formula	symmetry	case	lab value	method	result
monoclinic Bi3CrGeVO12	P2_1/m, #11	-	-	r2SCAN	density 6.09 g/cm3; E_compound − E_competing phases 18 meV/atom; cohesive energy 4.73 eV per atom
orthorhombic KNO3(100) slab	Pmmn, #59	-	-	r²SCAN+rVV10	E_vac − E_VBM 5.78 eV
trigonal LuCuSe2 (lutetium copper selenide)	P3m1, #156	-	-	DD-r²SCANH with spin-orbit coupling	computed bandgap energy 2.06 eV
cubic Fe7Co8Al intermetallic	Pm-3m, #221	-	-	r2SCAN	current spin polarization (I_maj − I_min)/(I_maj + I_min) 86 %; minimum plasma frequency over all directions 5.70 eV; plasma frequency maximized over polarization directions 5.70 eV; ρ × λ 13.3 10⁻¹⁶ Ω m²; product of bulk resistivity and mean free path along the most favourable axis 13.3 10⁻¹⁶ Ω m²; ρλ along the worst axis 13.3 10⁻¹⁶ Ω m²
orthorhombic YAlI6 (yttrium aluminum iodide)	Fdd2, #43	-	-	r²SCAN+rVV10	net spin moment 0.00 Bohr magnetons per atom
triclinic Zr6ZnN (zirconium zinc nitride)	P-1, #2	-	-	r2SCAN	formation enthalpy -0.52 eV per atom
Ta4NbC5	R-3m	-	-	r2SCAN	cell volume per atom 11.1 A^3/atom
monoclinic RbBa4CuTa2Nb4O20	Pm, #6	-	-	r2SCAN	cell volume per atom 15.4 A^3/atom
trigonal Ac6AsS5	P-3m1, #164	-	-	r2SCAN	computed bandgap energy 0.00 eV
Mg2Ni2Ta2O9	P-3c1	-	-	HSE06	computed minimum direct energy gap 5.04 eV; density 6.97 g/cm3; E_compound − E_competing phases 9 meV/atom
Ba2BiCuO6	Fm-3m	-	-	r²SCAN+U	formation enthalpy -1.82 eV per atom
trigonal Fe8Ga intermetallic	P-3m1, #164	(0001) surface	-	RPBE	RPBE E_ads(N2, molecular) -0.15 eV
cubic WFe2Be intermetallic	Fm-3m, #225	-	-	r2SCAN	cell volume per atom 11.7 A^3/atom
monoclinic SrO2 (strontium oxide)	C2/c, #15	-	-	HSEsol	computed bandgap energy 5.35 eV
In2P3N7	P-421m	element: N	-	r2SCAN	average screening-induced shift of the nitrogen 1s level 1.26 eV
tetragonal WP (tungsten phosphide)	I4_1md, #109	-	WP (MnP-type, Pnma): density = 12.3 g/cm³	r2SCAN	density 12.09 g/cm3; cohesive energy 5.94 eV per atom; Fermi-level density of states 0.469 per eV per atom
tetragonal LiBa2YH4O2(112) slab	I4/mmm, #139	-	-	r2SCAN	surface energy γ 0.49 J/m2
monoclinic Mn3Rh4PdAgIn3	P2_1, #4	-	-	r2SCAN	site magnetic moment (max.) 4.09 μ_B; saturation magnetisation μ_0M_s 0.84 T; magnitude of the spin polarization at the Fermi level 12 %; energy of the lowest non-ferromagnetic order relative to the ferromagnetic state 13 meV per magnetic atom
Zn2PCl	Pna21	-	-	HSE06	formation enthalpy -0.65 eV per atom
triclinic Cs2Be7FeHf8Te8	P1, #1	-	-	r²SCAN+rVV10	K_0 43 GPa
Cd15PbGe8Si8P32	P2	-	-	r²SCANh	computed E_g (with SOC) 1.05 eV
cubic CoRuAlSi (cobalt ruthenium aluminum silicide)	F-43m, #216	-	-	r2SCAN	shear modulus 102 GPa; Young modulus 268 GPa
tetragonal ScZr2Al intermetallic	P4/mmm, #123	-	-	r2SCAN	formation enthalpy -0.27 eV per atom
AlBO3	Pnma	-	-	r2SCAN	formation enthalpy -2.91 eV per atom